Calculated properties

| Compound | Symmetry | Functional | Theoretical specific capacity for lithium insertion [mAh/g] |
|---|---|---|---|
| Y5V2O12 | P-1 | derived from the filling of voids (a learned potential's choice of filling) | 36 |